Simulation summary

compound & symmetry & case & method & remark & result \\
\hline
LaLuY2O6 & Pm & - & GGA-PBEsol & - & computed band gap 3.94 eV \\
h-ZrRuP & P-62m & (10-10) surface, slab thickness = 16.7 Å & GGA-PBEsol & - & average DOS within approximately ±0.2 eV of the Fermi level 0.666 states/eV per atom \\
Li & R-3m & neutral native Li interstitial, (111)-oriented, in-plane biaxial strain of +2%, supercell size 36 atoms & LDA & - & average DOS within approximately ±0.4 eV of the Fermi level 0.454 states/eV per atom \\
chalcopyrite AgGaS2 & I-42d & (110) surface, slab thickness = 4.1 Å & SCAN & doubtful: it includes the strain energy of another functional's geometry & γ_surf 0.40 J m-2 \\
TaNbN & P31m & neutral H in an interstitial position, 27 atoms per supercell, pure elements as reference & GGA-PBE & - & defect formation energy 0.09 eV \\
K3Li & Fm-3m & - & r²SCAN & - & average volume per atom 59.2 Å³/atom \\
polar orthorhombic HfO2 & Pca21 & (100) surface, slab thickness = 10.5 Å & SevenNet-l3i5 (machine-learned potential) & - & γ_surf 1.09 J m-2 \\
Cd8SSe4Te3 & P3m1 & Au replacing Cd (site 7 of 8), Au doping level: 12.5% & TASK & doubtful & total spin moment per cell 0.017 Bohr magnetons; maximum spin magnetic moment on a single atom 0.005 Bohr magnetons \\
Hg2ZnS2Se & P3m1 & (11-20) surface, slab thickness = 8.3 Å & r²SCAN+D3(BJ)-ATM & - & E_vac − E_CBM 4.64 eV \\
BiPd & P63/mmc & - & GGA-PBEsol & - & average DOS within approximately ±0.2 eV of the Fermi level 0.476 states/eV per atom \\
CrTaO4 & Pmn21 & (100) surface, slab thickness = 9.1 Å & HSE06 & - & E_vac − E_CBM 3.87 eV \\
ordered Sn0.75Ge0.25 & P3m1 & (11-20) surface, 6.8 Å film with H-terminated surfaces & LDA & - & E_vac − E_CBM 3.96 eV \\